Within r2SCAN+rVV10, C₁₀H₁₂CuN₆S₂ (space group P2₁/c, No. 14) is found to have a saturation magnetization of 0.035 T.
YbZnF₄ (space group P2₁/c, No. 14) was studied in r²SCAN, where its formation energy equals -3.29 eV atom⁻¹.
LaNdAl₂O₆ (space group Imm2, No. 44) was studied in r2SCAN shifted to the HSE06 gap, where its index of refraction along a at a wavelength of 589 nm equals 2.03, its index of refraction along b at a wavelength of 589 nm equals 2.02 and its refractive index along the c axis at 589 nm equals 2.05.
Zr4TaIn3 (space group I4/mmm) was studied in r²SCAN, where its PDOS(EF) of zirconium 4d orbitals per eV per atom of Zr equals 0.49, its PDOS(EF) of tantalum 5d orbitals per eV per atom of Ta equals 0.33, its PDOS(EF) of indium 5s orbitals per eV per atom of In equals 0.003 and its PDOS(EF) of indium 5p orbitals per eV per atom of In equals 0.078.